r2SCAN+rVV10 gives NO on bare La2O3(0001) in its hexagonal polymorph (molecular adsorption, coverage 0.83 nm⁻²) an E_def(surface) of 0.05 eV, a ΔE_def of the adsorbate of 0.01 eV, an interaction energy of the deformed adsorbate and surface of -0.46 eV, a nonlocal correlation contribution to the adsorption energy (dispersion) of -0.12 eV, a change in zero-point energy upon adsorption of 0.03 eV and a highest adsorbate harmonic frequency of 1826 cm⁻¹. r2SCAN+rVV10 gives MeOH adsorbed on GaN(10-10), with one OH on each top Ga and one H on each top N (molecular adsorption, coverage 1.01 nm⁻²) an E_def(surface) of 0.15 eV, a ΔE_def of the adsorbate of 0.02 eV, an interaction energy of the deformed adsorbate and surface of -0.93 eV, a nonlocal correlation contribution to the adsorption energy (dispersion) of -0.17 eV, a change in zero-point energy upon adsorption of 0.06 eV and a highest adsorbate harmonic frequency of 3286 cm⁻¹. r2SCAN+rVV10 gives Hf(NEtMe)4 adsorbed on fluorinated bixbyite In2O3(111), with 3.4 bridging F per nm² (molecular adsorption, coverage 0.56 nm⁻²) (remark: a bond of the surface opens) an E_def(surface) of 1.42 eV, a ΔE_def of the adsorbate of 2.21 eV, an interaction energy of the deformed adsorbate and surface of -6.55 eV and a nonlocal correlation contribution to the adsorption energy (dispersion) of -1.16 eV. r2SCAN+rVV10 predicts that AlMe2(OiPr) adsorbed on fluorinated rutile SnO2(110), with 4.7 terminal F and 4.7 bridging F per nm² (molecular adsorption, coverage 0.78 nm⁻²) (remark: the gap nearly closes, so it's sensitive to the cell and method; at best metastable, as a reacted form is lower in r2SCAN+rVV10) has an E_def(surface) of 1.55 eV, a ΔE_def of the adsorbate of 1.03 eV, an interaction energy of the deformed adsorbate and surface of -4.39 eV and a nonlocal correlation contribution to the adsorption energy (dispersion) of -0.58 eV. r2SCAN+rVV10 gives TaCl5 on hydroxylated wz-ZnO(0001) with 5.6 nm⁻² bridging OH (molecular adsorption, coverage 0.92 nm⁻²) (remark: the slab has an unscreened polarization field; at best metastable, as a reacted form is lower in r2SCAN+rVV10; a bond of the surface opens) an E_def(surface) of 3.10 eV, a ΔE_def of the adsorbate of 2.21 eV, an interaction energy of the deformed adsorbate and surface of -9.46 eV, a nonlocal correlation contribution to the adsorption energy (dispersion) of -0.50 eV, a change in zero-point energy upon adsorption of 0.02 eV and a highest adsorbate harmonic frequency of 370 cm⁻¹. r2SCAN+rVV10 predicts that Zr(NEtMe)4 adsorbed on Si(100)-(2×1), with one NH2 and one H on each dimer, and every NH2 on the same side of the row (molecular adsorption, coverage 0.42 nm⁻²) has an E_def(surface) of 0.21 eV, a ΔE_def of the adsorbate of 0.56 eV, an interaction energy of the deformed adsorbate and surface of -1.72 eV and a nonlocal correlation contribution to the adsorption energy (dispersion) of -0.71 eV. r2SCAN+rVV10 gives atomic N adsorbed on GaAs(100)-(2×2), ending in As-S pairs (coverage of 0.78 nm⁻²) an E_def(surface) of 1.81 eV, an interaction energy of the deformed adsorbate and surface of -5.66 eV, a nonlocal correlation contribution to the adsorption energy (dispersion) of -0.08 eV, a change in zero-point energy upon adsorption of 0.09 eV and a highest adsorbate harmonic frequency of 727 cm⁻¹. r2SCAN+rVV10 gives EtSH adsorbed on α-cristobalite SiO2(101) with 4.9 OCH3 per nm² (molecular adsorption, coverage 0.61 nm⁻²) (remark: distant slab atoms move, so it may depend on the cell's size; at best metastable, as a reacted form is lower in r2SCAN+rVV10) an E_def(surface) of 0.08 eV, a ΔE_def of the adsorbate of 0.00 eV, an interaction energy of the deformed adsorbate and surface of -0.52 eV and a nonlocal correlation contribution to the adsorption energy (dispersion) of -0.27 eV.